{"formula": "the gas-phase ligand exchange HfF4 + Ga(CH3)3 → Hf(CH3)F3 + Ga(CH3)2F", "xc": "ωB97M-V//ωB97X-D3(BJ)", "remark": "not checked against measurements", "Δ_rH(298 K) [kJ/mol]": 81.5, "reaction free energy ΔG at 100 °C and 1 bar [kJ/mol]": 72.8, "reaction free energy ΔG at 200 °C and 1 bar [kJ/mol]": 70.3, "reaction free energy ΔG at 300 °C and 1 bar [kJ/mol]": 67.7, "reaction free energy ΔG at 400 °C and 1 bar [kJ/mol]": 65.1}
{"formula": "gas-phase reaction MoH2Cp2 + cyclo[NHSiH2NHSiH2] → MoH(NHSiH2NHSiH3)Cp2", "case": "second reactant: a molecular model of a silazane ring of two Si; surface modeled: silicon nitride", "xc": "r2SCAN-D4//ωB97X-D3(BJ)", "remark": "not checked against measurements; a structure keeps a stray imaginary mode", "Δ_rH(298 K) [kJ/mol]": -3.9}
{"formula": "ligand redistribution RuH2Cl2(g) + SiH4(g) → RuH3Cl(g) + SiH3Cl(g)", "xc": "PBE0-D3(BJ)//ωB97X-D3(BJ)", "remark": "not checked against measurements; a species has a lower, rearranged form; a species is a high-lying singlet, not what would really form", "Δ_rH(298 K) [kJ/mol]": 39.7}
{"formula": "gas-phase oxidative-addition pathway from Rh(CH2CHCH2)(CO) + H2S to RhH(CH2CHCH2)(SH)(CO)", "xc": "PW6B95-D3(BJ)//ωB97X-D3(BJ)", "remark": "the same calculation in ωB97M-V missed its lab check on transition metals' reaction enthalpies", "Δ_rH(298 K) [kJ/mol]": -82.2}
{"formula": "the gas-phase abstraction RuH2(PF3)4 + CH3 → RuH(PF3)4 + CH4", "xc": "ωB97M-V//ωB97X-D3(BJ)", "remark": "this method missed its lab check on transition metals' reaction enthalpies", "Δ_rH(298 K) [kJ/mol]": -113.5, "reaction free energy ΔG at 100 °C and 1 bar [kJ/mol]": -111.6, "reaction free energy ΔG at 200 °C and 1 bar [kJ/mol]": -110.7, "reaction free energy ΔG at 300 °C and 1 bar [kJ/mol]": -109.6, "reaction free energy ΔG at 400 °C and 1 bar [kJ/mol]": -108.3}
{"formula": "ligand redistribution Sc(C2H5)2Br(g) + Zn(C2H5)2(g) → Sc(C2H5)3(g) + Zn(C2H5)Br(g)", "xc": "ωB97M-V//ωB97X-D3(BJ)", "remark": "not checked against measurements", "Δ_rH(298 K) [kJ/mol]": 67.8, "reaction free energy ΔG at 100 °C and 1 bar [kJ/mol]": 67.9, "reaction free energy ΔG at 200 °C and 1 bar [kJ/mol]": 67.4, "reaction free energy ΔG at 300 °C and 1 bar [kJ/mol]": 66.7, "reaction free energy ΔG at 400 °C and 1 bar [kJ/mol]": 65.9}
{"formula": "the gas-phase addition MoOCl3 + BCl3 → Mo(BCl2O)Cl4", "xc": "ωB97M-V//ωB97X-D3(BJ)", "remark": "not checked against measurements", "Δ_rH(298 K) [kJ/mol]": -23.4, "reaction free energy ΔG at 100 °C and 1 bar [kJ/mol]": 44.2, "reaction free energy ΔG at 200 °C and 1 bar [kJ/mol]": 63.2, "reaction free energy ΔG at 300 °C and 1 bar [kJ/mol]": 82.2, "reaction free energy ΔG at 400 °C and 1 bar [kJ/mol]": 101.1}
{"formula": "the gas-phase abstraction Pt(CH3)2(cod) + Br → Pt(cyclo[CH2CH2CHCHCH2CHCHCH])(CH3)2 + HBr", "case": "cod: 1,5-cyclooctadiene", "xc": "r2SCAN-D4//ωB97X-D3(BJ)", "remark": "the same calculation in ωB97M-V missed its lab check on transition metals' reaction enthalpies", "Δ_rH(298 K) [kJ/mol]": -14.4}
{"formula": "ligand redistribution Nb(CH3O)5(g) + AlCl3(g) → Nb(CH3O)4Cl(g) + Al(CH3O)Cl2(g)", "xc": "ωB97M-V//ωB97X-D3(BJ)", "remark": "not checked against measurements", "Δ_rH(298 K) [kJ/mol]": -19.3, "reaction free energy ΔG at 100 °C and 1 bar [kJ/mol]": -22.7, "reaction free energy ΔG at 200 °C and 1 bar [kJ/mol]": -23.4, "reaction free energy ΔG at 300 °C and 1 bar [kJ/mol]": -24.0, "reaction free energy ΔG at 400 °C and 1 bar [kJ/mol]": -24.6}
{"formula": "the gas-phase addition WOF4 + HCOOH → W(HCOO)(OH)F4", "xc": "r2SCAN-D4//ωB97X-D3(BJ)", "remark": "not checked against measurements; a species has a lower isomer", "Δ_rH(298 K) [kJ/mol]": -5.6}
{"formula": "the gas-phase ligand exchange Rh(hfac)(CO)2 + SiH(CH3)3 → RhH(CO)2 + Si(CH3)3(OC(CF3)(CHC(CF3)(O)))", "case": "hfac: hexafluoroacetylacetonate", "xc": "PBE0-D3(BJ)//ωB97X-D3(BJ)", "remark": "not checked against measurements", "Δ_rH(298 K) [kJ/mol]": 88.5}
{"formula": "the gas-phase protolysis Ni(CH2CHCH2)2 + HBr → Ni(CH2CHCH2)Br + CH3CHCH2", "xc": "PBE0-D3(BJ)//ωB97X-D3(BJ)", "remark": "the same calculation in ωB97M-V missed its lab check on transition metals' reaction enthalpies", "Δ_rH(298 K) [kJ/mol]": -36.2}